Simulation summary

Within HSE06 hybrid DFT, tetragonal scheelite LuNbO4 (001) (film thickness 8.1 Å) is found to have a calculated band gap of 5.33 eV.
monoclinic Y5ScAs3Te3 (space group Cm, no. 8) was studied in rMS-RPBEl, where its calculated band gap equals 0.00 eV.
Within HSE12s, monoclinic MgHf2S4 (001) (space group C2/m, no. 12) (film thickness 11.0 Å) is found to have a calculated band gap of 0.00 eV.
Within WC, Co2FeNi (space group Pmm2) is found to have a calculated band gap of 0.00 eV.
Within r2SCAN+D3(BJ)-ATM+SOC, the (110) surface of HfNbTi3C5 (space group I4mm) (8.8 Å film) is found to have a calculated band gap of 0.00 eV.
Within HSE06 hybrid DFT, rhombohedral Ba2MgAu (11-20) (space group R3m, no. 160) (film thickness 4.7 Å) is found to have a calculated band gap of 0.00 eV.
The (100) surface of Ga7Al3 (space group C2/m) (7.4 Å film) was studied in HSE12s, where its calculated band gap equals 0.00 eV.
tetragonal BaGaAl (100) (space group P4/nmm, no. 129) (film thickness 8.9 Å) was studied in N12-SX, where its calculated band gap equals 0.00 eV.
Within HSE06 hybrid DFT, RhPtAg (space group P2/m) is found to have a calculated band gap of 0.00 eV.
The (110) surface of MgIr2In (space group Fm-3m) (4.5 Å film) was studied in HSE06 hybrid DFT, where its calculated band gap equals 0.00 eV.
Within DFT (PBEsol), orthorhombic Ti3V (space group Cmcm, no. 63) is found to have a calculated band gap of 0.00 eV.
Within MN15, rhombohedral Sn4S7O (space group R3m, no. 160) is found to have a calculated band gap of 3.19 eV.
TaRu3 (space group R-3m) was studied in HSE06 hybrid DFT, where its calculated band gap equals 0.00 eV.
Within HSE06 hybrid DFT, orthorhombic Ta2Pd (100) (space group Fmmm, no. 69) (film thickness 12.7 Å) is found to have a calculated band gap of 0.00 eV.
Within SOGGA, Au2Sn (space group I4/mmm) is found to have a calculated band gap of 0.00 eV.
Within HSE06 hybrid DFT, Sc3Cu3SeS5 (space group P31m) is found to have a calculated band gap of 1.94 eV.